{"formula": "HfZr2Pt2", "sg": "P4/mbm", "xc": "DFT (r2SCAN)", "CIELAB lightness L*": 80, "CIELAB a*": -1, "b* value": 10, "chroma C*": 10}
{"formula": "Ca3Ni6SiB2", "sg": "R-3m", "xc": "DFT (r2SCAN)", "CIELAB lightness L*": 76, "CIELAB a*": 1, "b* value": 7, "chroma C*": 7}
{"formula": "VPd3", "sg": "Pm-3m", "xc": "DFT (r2SCAN)", "CIELAB lightness L*": 82, "CIELAB a*": -2, "b* value": 3, "chroma C*": 3}
{"formula": "SmNiP", "sg": "P63/mmc", "xc": "DFT (r2SCAN)", "CIELAB lightness L*": 66, "CIELAB a*": 6, "b* value": 8, "chroma C*": 10}
{"formula": "Pd-Cu-Ag-Au compound Pd2CuAgAu4", "sg": "No. 123", "xc": "DFT (r2SCAN)", "CIELAB lightness L*": 79, "CIELAB a*": 1, "b* value": 5, "chroma C*": 6}
{"formula": "PtTa2Se4S2", "sg": "No. 12", "xc": "r²SCAN+rVV10", "CIELAB lightness L*": 64, "CIELAB a*": 2, "b* value": -1, "chroma C*": 2}
{"formula": "Cu2MgAlS4 (copper magnesium aluminum sulfide)", "sg": "No. 121", "xc": "DFT (r2SCAN)", "CIELAB lightness L*": 39, "CIELAB a*": 1, "b* value": -10, "chroma C*": 10}
{"formula": "Ru-Rh compound Ru3Rh", "sg": "No. 59", "xc": "DFT (r2SCAN)", "CIELAB lightness L*": 88, "CIELAB a*": -2, "b* value": 0.00, "chroma C*": 2}
{"formula": "Y-Mg-Pd compound YMg2Pd2", "sg": "No. 139", "xc": "DFT (r2SCAN)", "CIELAB lightness L*": 83, "CIELAB a*": 6, "b* value": 10, "chroma C*": 12}
{"formula": "Hf-Pt-Ga compound HfPtGa6", "sg": "No. 166", "xc": "DFT (r2SCAN)", "CIELAB lightness L*": 80, "CIELAB a*": 0.00, "b* value": -4, "chroma C*": 4}
{"formula": "La-Pd-Al compound LaPdAl2", "sg": "No. 63", "xc": "DFT (r2SCAN)", "CIELAB lightness L*": 77, "CIELAB a*": 0.00, "b* value": 3, "chroma C*": 3}
{"formula": "Ta-Ru-Pt compound Ta2Ru3Pt2", "sg": "No. 12", "xc": "DFT (r2SCAN)", "CIELAB lightness L*": 81, "CIELAB a*": 0.00, "b* value": 2, "chroma C*": 2}
{"formula": "ThRu4B4", "sg": "I41/acd", "xc": "DFT (r2SCAN)", "CIELAB lightness L*": 79, "CIELAB a*": 0.00, "b* value": 5, "chroma C*": 5}
{"formula": "Ag4AuAl", "sg": "Cmmm", "xc": "DFT (r2SCAN)", "CIELAB lightness L*": 92, "CIELAB a*": 0.00, "b* value": 15, "chroma C*": 15}
{"formula": "ZrTi2Se6", "sg": "C2/m", "xc": "r²SCAN+rVV10", "CIELAB lightness L*": 66, "CIELAB a*": 13, "b* value": 15, "chroma C*": 19}
{"formula": "Ca-Cu-Al compound Ca2CuAl3", "sg": "No. 194", "xc": "DFT (r2SCAN)", "CIELAB lightness L*": 81, "CIELAB a*": -1, "b* value": -3, "chroma C*": 3}